DFT results

## tetragonal ordered Sn0.1Ge0.9 (space group I-4m2, tetragonal)
r2SCAN+rVV10 results
bulk modulus: 69 GPa

## hexagonal SrZrN2 (space group P63/mmc, hexagonal)
r²SCAN results
bulk modulus: 160 GPa

## monoclinic La3GdW6O24 (space group C2, monoclinic)
r²SCAN results
bulk modulus: 68 GPa

## tetragonal ordered K0.5Li0.5Sn (space group I41/acd, tetragonal)
r2SCAN+rVV10 results
bulk modulus: 12 GPa

## rhombohedral La3BiTe3 (space group R3c, rhombohedral)
r2SCAN+rVV10 results
bulk modulus: 55 GPa

## orthorhombic Cd2Zn2PSeSBr (space group P2221, orthorhombic)
r²SCAN results
bulk modulus: 53 GPa

## Ca11As4Se5 (space group P-1)
r²SCAN results
bulk modulus: 37 GPa

## tetragonal LiLa4Zn3 (space group I4/mmm, tetragonal)
r²SCAN results
bulk modulus: 42 GPa

## orthorhombic La6Zn2O6Te2Se3 (space group Imm2, orthorhombic)
r²SCAN results
bulk modulus: 71 GPa

## tetragonal MgTi2O4 (space group I41/a, tetragonal)
r2SCAN+U results
bulk modulus: 163 GPa

## CoNi4Cu11 (space group P4/mmm)
r²SCAN results
bulk modulus: 180 GPa

## monoclinic Ag8Hg3RhSn4Te8Se8 (space group C2, monoclinic)
r2SCAN+rVV10 results
bulk modulus: 46 GPa